Simulation summary

compound  space group  theory  result  experiment
magnesium boron nitride  P63/m  r²SCAN+rVV10  D_calc 2.98 g cm⁻³; energy above the convex hull of competing phases 31 meV atom⁻¹; E_coh 4.79 eV per atom  Mg3BN3 (hexagonal, Mg3BN3(I), low-pressure phase, P63/mmc): density 2.39 g/cm³
C54 titanium digermanide  Fddd  r2SCAN  D_calc 6.75 g cm⁻³; energy above the convex hull of competing phases 49 meV atom⁻¹; E_coh 4.54 eV per atom; electronic DOS g(E_F) 0.33 per eV per atom  density 6.69 g/cm³ (TiSi2 type, X-ray)